Compound  Symmetry  Theory  Volumetric mass density [g/cc]  Energy above the lowest-energy combination of other phases [meV atom⁻¹]  Cohesive energy [eV atom⁻¹]
TiPdPb  Fmm2, No. 42  DFT (r2SCAN)  9.78  40  4.21